First-principles data

SrRhZn (Pnma)
functional: r2SCAN meta-GGA
volume: 21.1 Å3/atom

BaSrZn2O2Te2 (P3m1, No. 156)
functional: r2SCAN meta-GGA
avg. Bader vol. (Ba): 27.1 Å³
avg. Bader vol. (Sr): 19.6 Å³
avg. Bader vol. (Zn): 15.2 Å³
avg. Bader vol. (O): 18.7 Å³
avg. Bader vol. (Te): 41.4 Å³

Cu2HgSnTeSe3 (Cm, No. 8)
functional: r2SCAN+rVV10
C46: -0.6 GPa

Ba2Ag3AuSn4 (P-4m2)
functional: r2SCAN meta-GGA
ΔEf: -0.46 eV atom⁻¹

K2Pd3US6 (Fmmm, No. 69)
functional: r2SCAN meta-GGA
density ρ: 4.72 g/cm3

La3Pt2Ge3 (Cmcm, No. 63)
functional: r2SCAN meta-GGA
shear modulus μ: 41.4 GPa
Young's modulus (Y): 107 GPa
lateral contraction ratio ν: 0.29
density ρ: 8.85 g/cm3
bulk modulus of elasticity: 82.4 GPa
A^U: 0.10

ordered ZnGa0.75Al0.25 (C2/m, No. 12)
functional: r2SCAN meta-GGA
colour parameter L*: 92
a* coordinate in CIELAB color space: 0.00
colour coordinate b*: 0.00
C* (CIELAB color): 0.00

Ca2Ga5Ge (Cmcm)
functional: r2SCAN meta-GGA
Ca 3d partial density of states at the Fermi level per eV per Ca atom: 0.24
Ga 4s partial density of states at the Fermi level per eV per Ga atom: 0.053
Ga 4p partial density of states at the Fermi level per eV per Ga atom: 0.21
Ge 4s partial density of states at the Fermi level per eV per Ge atom: 0.045
Ge 4p partial density of states at the Fermi level per eV per Ge atom: 0.21